First-principles data

Fe2AsO (#74) | CHGNet 0.3.0 (machine-learned potential) | cell volume per atom 16.0 Å3/atom